DFT results

formula & symmetry & case & functional & volume [Å³ per atom] \\
\hline
AlBN$_2$ & R3m, #160 & under uniaxial strain of +1% in the [0001] direction & DFT-r2SCAN & 8 \\